amorphous Hf70Al21Ti9 oxide by r²SCAN (remark: a learned potential made the glass) => static relative permittivity 16.9
a-Nb2O5-HfO2-ZrO2 (36.6 mol% ZrO2 and 22 mol% Nb2O5, balance HfO2) by r²SCAN (remark: a learned potential made the glass) => static relative permittivity 20.6